Simulation summary

With HSE06 hybrid DFT, we obtain for Hf₄ZrSe₅Te₅ (space group P3m1, #156) (remark: doubtful: it includes the strain energy of another functional's geometry) a formation energy per atom of -1.27 eV atom⁻¹.
Calculations on Nb₈Te₃ (space group R3̄m, #166) with rev-vdW-DF2 yield a density of states within about 0.4 eV of the Fermi energy of 1.038 states/eV per atom.
With PBEsol+DMFT, we obtain for Cu₂NiSiSe₄ (space group Pmn2₁, #31) a largest lasting magnetic moment of any d shell in the paramagnetic regime of 0.596 μB, a largest equal-time local magnetic moment of any d shell of 1.045 μB and a m*/m_band of 1.709.
Calculations on LuAuO₂ (space group R3̄m, #166) with HSE06 hybrid DFT yield a computed E_g^dir of 3.595 eV.